Calculated properties

| formula | symmetry | theory | E_f [eV/atom] | experiment |
|---|---|---|---|---|
| IBr | P21/c | LDA | -0.68 | IBr (Cmc21): formation enthalpy = -10.3 kJ/mol (298 K) |
| Na2Ti2O5 (sodium dititanate) | C2/m | MACE-MPA-0 (machine-learned potential) | -2.79 | Na2Ti2O5 (phase not stated): formation enthalpy = -2539.7 kJ/mol (298 K) |